crystal & space group & system & theory & remark & result \\
\hline
GaSb$_{0.9375}$As$_{0.0625}$/AlSb$_{0.375}$As$_{0.625}$ heterostructure (substrate: AlAs$_{0.375}$Sb$_{0.625}$(001)) & - & - & HSE06 + spin-orbit coupling & - & electron barrier from the first layer into the second -0.0125 eV; hole barrier from the first layer into the second 0.785 eV; calculated first layer's gap 0.638 eV; calculated second layer's gap 1.41 eV \\
P4$_2$/mnm IrO$_2$(100) on Fm-3m RbCl(100), fit 2 & - & - & r²SCAN+rVV10 & this method failed a lab check: work of separation & work of separation 0.717 J/m² \\
Fm-3m Cu(111) on Fm-3m CdF$_2$(111) & - & - & r²SCAN+rVV10 & this method failed a lab check: work of separation & work of separation 0.800 J/m² \\
P6$_3$/mmc Zn(0001) on P-31m SrSb$_2$O$_6$(11-20) & - & - & r²SCAN+rVV10 & this method failed a lab check: work of separation & work of separation 1.33 J/m² \\
spinel Sn$_2$GeN$_4$ & - & - & DFT (r2SCAN) & - & density 7.23 g/cm³; energy above competing phases 171 meV/atom; cohesive energy 4.11 eV/atom \\
P4/mmm MnGa(001) on P4/nmm BiOCl(001) & - & - & r²SCAN+rVV10 & - & shortest distance across 2.92 Å \\
P-4m2 AlInP$_2$(100) [zincblende (110)]/P-4m2 InGaP$_2$(100) [zincblende (110)] heterojunction & - & - & r²SCAN+rVV10 with HSE06 band edges & - & valence offset (film less substrate) -0.288 eV; conduction offset (film less substrate) 0.118 eV \\
hexagonal BaNb$_4$O$_{11}$ & P6$_3$22 & (11-20) facet & DFT (r2SCAN) & - & surface energy 0.83 J/m² \\
P-4m2 AlInP$_2$(100) [zincblende (110)] contacted by I4$_1$/amd MoB(001) & - & - & r²SCAN+rVV10 with HSE06 band edges & this method failed a lab check: a barrier's change between two metals on one substrate & electron barrier 0.838 eV; hole barrier 1.35 eV \\
cubic ordered Ba$_{0.75}$Sr$_{0.25}$O & Pm-3m & - & DFT (r2SCAN) & - & density 5.74 g/cm³; energy above competing phases 36 meV/atom; cohesive energy 5.19 eV/atom \\
Fm-3m Au(111) on I4/mcm Ta$_2$B(101), fit 2 & - & - & r²SCAN+rVV10 & - & work of separation 3.55 J/m²; shortest distance across 2.26 Å; contact potential 1.64 eV \\
Si(111) covered by HfN & - & - & DFT (r2SCAN) & - & interface energy 1.30 J/m² \\